## SnPt2Te2 in P6_3/mmc, No. 194
r²SCAN+rVV10 results
density: 11.07 g/cm³
energy above competing phases: 31 meV/atom
cohesive energy: 4.62 eV/atom
states at Fermi level: 0.56 per eV per atom